Calculated properties

r2SCAN+rVV10 run on a shorted capacitor of wurtzite Al0.67Sc0.33N (0001) between Ti-ended TiN(111) electrodes, 8 cation planes thick, ordered alloy with zigzag chains of the rarer cation, at -2% biaxial strain, rock-salt TiN strained to fit the film, abrupt single-domain model, at the interface that the polarization points away from (remark: not checked against measurements; the electrode is strained by up to 7.5%) finished: areal density of contacts between nitrogen in the film and titanium in the electrode = 26.4 per nm², shortest N(film)–Ti(electrode) distance = 2.18 Å, average N(film)–Ti(electrode) contact distance = 2.28 Å, areal density of contacts between aluminum in the film and titanium in the electrode = 15.1 per nm², shortest Al(film)–Ti(electrode) distance = 2.66 Å, average Al(film)–Ti(electrode) contact distance = 2.89 Å